Crystal  Case  Theory  Remark  Reaction energy per molecule relative to the uncoated surface and gas-phase molecules (negative = favorable) [eV]  Area-normalised energy of reaction between the uncoated substrate and the vapour (negative when exothermic) [eV/nm²]
uncoated GaN(10-10) substrate  ordered monolayer of the phosphonic acid C6H6F9O3P (R-PO(OH)2 → RPO3H* + H*, R = 1H,1H,2H,2H-perfluorohexyl, H* on a surface anion), packing density 2.03 molecules/nm², 1 per supercell  rev-vdW-DF2  not checked against measurements; protons moved, so the layer isn't quite the equation's product  -5.58  -11.3